DFT results

At the r2SCAN+D4 level, a (101)-oriented surface of ScAsTe (Pnma, No. 62) shows a VBM depth below vacuum of 4.40 eV.
According to derived from AMSET without the carriers' screening of phonons (r2SCAN's bands fitted to HSE06's, with spin-orbit coupling), and from the phonons' Boltzmann equation (r2SCAN+rVV10), Mg$_{2}$HgTe$_{3}$ (magnesium mercury telluride) (Cc, No. 9) has a peak n-type ZT at 600 K with the lattice thermal conductivity scaled from 300 K of 0.293.
At the DFT (r2SCAN) level, Mn$_{2}$GaPaO$_{6}$ (manganese gallium protactinium oxide) (R3, No. 146) shows a bulk modulus K of 137 GPa.
At the DFT (r2SCAN) level, Ti4CO (I41md) shows a bulk modulus K of 196 GPa.
At the vdW-DF-cx level, alpha-ThSi2-type LaSi$_{2}$ shows a D$_{calc}$ of 5.09 g/cm3, a formation energy ΔE$_{cp}$ relative to the most competing phases of -23 meV/atom and an electronic DOS g(E$_{F}$) of 0.55 per eV per atom. In the lab, it shows a density of 5.14 g/cm³ (X-ray).
At the perturbation theory (r2SCAN+U) level, Ba4Au2O7 (P21/c) shows a high-frequency dielectric constant used as input to AMSET of 5.2.
According to DFT (r2SCAN), Sr$_{2}$YNbO$_{6}$ (strontium yttrium niobium oxide) (P2$_{1}$/c, No. 14) has a D$_{calc}$ of 5.34 g/cm3, a formation energy ΔE$_{cp}$ relative to the most competing phases of -34 meV/atom and a cohesive energy (E$_{coh}$) of 6.51 eV atom⁻¹.
According to DFT (r2SCAN), CsSbTeO$_{6}$ (Imma, No. 74) has a volume of 14.9 Å3/atom.
At the DFT (r2SCAN) level, a (112)-oriented surface of Sr$_{2}$PtAs$_{2}$ (strontium platinum arsenide) (C2/m, No. 12) shows a surface energy σ of 0.62 J/m2.
At the DFT (r2SCAN) level, BaIn$_{2}$Ge$_{2}$ (barium indium germanide) (P$\bar{3}$m1, No. 164) shows a modulus of rigidity of 27 GPa and a Young's modulus of 69 GPa.
At the Boltzmann equation in r2SCAN+rVV10 level, Cs$_{2}$SnTe$_{4}$ (cesium tin telluride) (Pnma, No. 62) shows an off-diagonal share of the lattice thermal conductivity at 300 K from r2SCAN Boltzmann transport of 26.00 %, a κ$_{L}$ anisotropy (max/min) at 300 K from the r²SCAN phonon BTE of 1.56, a lattice thermal conductivity along the least conductive direction at 300 K (BTE, r2SCAN) of 0.30 W m-1 K-1, a mean phonon Γ/ω at 300 K (r2SCAN BTE) of 3.40 % and a r²SCAN+rVV10 κ$_{l}$,avg at T = 300 K of 0.39 W m-1 K-1.
According to r2SCAN+rVV10, a (100)-oriented surface of Tl$_{2}$Ag$_{2}$GeTe$_{4}$ (Fmm2, No. 42) has a surface energy σ of 0.30 J/m2.